DFT results

Task: estimate the r2SCAN shifted to the HSE06 gap result for VS (space group Cmcm, No. 63).
Answer: refractive index along the a axis at 589 nm 3.22, refractive index n along [010] at λ = 589 nm 3.18 and nc(589 nm) 3.50

Task: estimate the r2SCAN shifted to the HSE06 gap result for CdZnS2 (space group I-42d, No. 122).
Answer: ordinary-ray index of refraction at a wavelength of 589 nm 2.43 and nc(589 nm) 2.41

Q: What does r2SCAN+U shifted to the HSE06 gap give for Sr6Co3FeO12 (space group C2)?
A: The refractive index n at 35° from [100] (λ = 589 nm) is 2.07, the refractive index n along [010] at λ = 589 nm is 2.08 and the n at 589 nm along the indicatrix axis 41° from the crystallographic c axis is 2.34.

Task: estimate the r2SCAN+rVV10 shifted to the HSE06 gap result for Fr5AgO2Se (space group P4/mmm, No. 123).
Answer: ordinary-ray index of refraction at a wavelength of 589 nm 2.03 and nc(589 nm) 2.10